compound, symmetry, system, theory, remark, total (electronic + ionic) dielectric constant
MgCdGe2P3As, P1, +3% uniaxial strain along [010], PBEsol, doubtful, 14.4